compound  system  theory  remark  ¹¹⁵In NMR quadrupolar coupling parameter C_Q [MHz]  asymmetry parameter of the nuclear quadrupole interaction
amorphous In-Ga-Zn-O (In:Ga:Zn = 3:2:1)  In atom (bonded to 6 O; 3.40 Å from the defect) at an O vacancy holding one H (charge -1; as H on metal; the missing O was bonded to 2 In and 2 Ga; nearest metals Ga at 1.6 Å, Ga at 1.7 Å, In at 2.5 Å, In at 2.9 Å and In at 3.5 Å)  DFT-r2SCAN  such values missed their lab check, which had only other elements; a learned potential made the glass; metals trap two of the electrons, and in HSE06 such forms are almost never as stable as charge +1; includes a lasting rearrangement of the glass  -142  0.54